We ran r2SCAN meta-GGA on Tc2FeSi [Fm-3m] and found that its net magnetic moment μ is 0.00 μB per atom.
We ran r2SCAN meta-GGA on rock-salt HgPo and found that its net magnetic moment μ is 0.00 μB per atom.
When FeCo₅Ga₂ [I4/mmm] is calculated with r2SCAN meta-GGA, the net magnetic moment μ is 1.37 μB per atom.
When CuGaSnSe4 [I-4] is calculated with r²SCAN+rVV10, the net magnetic moment μ is 0.00 μB per atom.